Calculated properties

At the harmonic transition-state theory on optB88-vdW//rev-vdW-DF2 level, the reaction RuCl4* → RuCl3* + Cl* on Ru(0001) (remark: the same calculation in rev-vdW-DF2 missed its lab check on barriers; it probably has a faster way to split; further bonds break past the saddle) shows a log10 of the forward rate constant in s⁻¹ (200 °C) of 10.3, a log10 of the forward rate constant in s⁻¹ (300 °C) of 10.8, a log10 of the forward rate constant in s⁻¹ (400 °C) of 11.1, a log10 of the backward rate constant in s⁻¹ (300 °C, per site at unit coverages) of 9.2 and a log10 of the reaction probability per collision from the gas (300 °C) of 0.0.
According to harmonic transition-state theory on r2SCAN+rVV10//rev-vdW-DF2, the reaction Rh(CH3CH(CH2)CH3)Cl2* + H* → RhCl2* + CH3CH(CH3)CH3* on Al/Rh-terminated RhAl(110) (remark: the same calculation in rev-vdW-DF2 missed its lab check on barriers) has a log10 of the forward rate constant in s⁻¹ (200 °C, per site at unit coverages) of 5.3, a log10 of the forward rate constant in s⁻¹ (300 °C, per site at unit coverages) of 6.7, a log10 of the forward rate constant in s⁻¹ (400 °C, per site at unit coverages) of 7.8 and a log10 of the backward rate constant in s⁻¹ (300 °C, per site at unit coverages) of 2.1.